Computed values

Q: What does DFT-r2SCAN give for ordered Ga$_{0.6}$Al$_{1.4}$Se$_3$ (Cm, No. 8)?
A: The bulk modulus B$_0$ is 11 GPa.